{"formula": "Fm-3m Ir(111) on I4/mmm MoSi2(001)", "xc": "r2SCAN+rVV10", "work of separation [J/m^2]": 4.84, "shortest interatomic distance across the interface [Å]": 2.34, "contact potential Vc [eV]": 1.04}
{"formula": "cubic ScPt(110)/CsCl-type NdCd(110)", "xc": "r2SCAN+rVV10", "work of separation [J/m^2]": 2.12, "shortest interatomic distance across the interface [Å]": 2.96, "contact potential Vc [eV]": 0.184}
{"formula": "hexagonal Sr(0001)/hexagonal Re(0001)", "xc": "r2SCAN+rVV10", "work of separation [J/m^2]": 2.22, "shortest interatomic distance across the interface [Å]": 2.93, "contact potential Vc [eV]": -2.21}
{"formula": "cubic AlP(110)/fluorite CaF2(110), coincidence cell 4", "xc": "r2SCAN+rVV10", "work of separation [J/m^2]": 0.842, "shortest interatomic distance across the interface [Å]": 1.75, "interfacial dipole shift [eV]": 2.39}